Within r²SCAN ΔSCF on r²SCAN+rVV10 geometries, a C atom (bonded to 3 H and Al; one of 2 alike) of intact adsorbed AlMe2Cl on amorphous SiO2 with 4.1 Si-CH3 per nm² (coverage 0.69 per nm²) (remark: its lab check passed, but had no case like this; one small patch, and a learned potential made the glass) is found to have a C 1s core-level binding energy (CLBE, from the surface's pre-adsorption vacuum level, aligned to one measured peak) of 287.83 eV.

A C atom (bonded to H, 2 C and Ru; one of 6 alike) of intact adsorbed RuCp2 on pristine ruthenium (0001) substrate (θ = 0.99 nm⁻²) was studied in r²SCAN ΔSCF on r²SCAN+rVV10 geometries (remark: its lab check passed, but had no case like this; partly dissociated, with a bond stretched by over 18%; at best metastable, as a reacted form is lower), where its C 1s BE (vs. EF, one-point calibration to experiment) equals 284.64 eV.